Simulation summary

Crystal & Symmetry & Functional & Result \\
\hline
Br$_{2}$CdCl$_{2}$K$_{2}$ & Ama2 & HSE06 with spin-orbit coupling & overall uniaxial spin fraction at the conduction band minimum in HSE06 57 %; E$_{g}$^dir − E$_{g}$ (HSE06+SOC) 0.00 eV; valley splitting energy at the top of the valence band with the HSE06 hybrid functional 0.000 meV \\
PoRuSe & Pca2$_{1}$ & HSE06 with spin-orbit coupling & overall uniaxial spin fraction at the conduction band minimum in HSE06 53 %; valley splitting energy at the top of the valence band with the HSE06 hybrid functional 280 meV; E$_{g}$^dir − E$_{g}$ (HSE06+SOC) 0.40 eV \\